Simulation summary

| Crystal | measured | Functional | Remark | Result |
|---|---|---|---|---|
| a-ZrO₂ with a HfMo overlayer | - | r²SCAN | a learned potential made the glass | separated-electrode WF 3.646 eV; unrelaxed work of adhesion 3.779 J m-2 |
| tetragonal CuInSe₂(110) grown on tetragonal CuInS₂(110) | the interface of CuInS2 with CuInSe2 (chalcopyrite): valence band offset = 0.87 eV (in size, XPS) | r2SCAN+rVV10 with dielectric-dependent hybrid r2SCAN band edges | - | VBM of CuInSe₂ relative to CuInS₂ 0.19 eV |